DD-RSH-CAM predicts that TiS₂O₆ [P-3m1] has a calculated lowest direct bandgap of 4.465 eV and a median optical transition energy of 7.787 eV.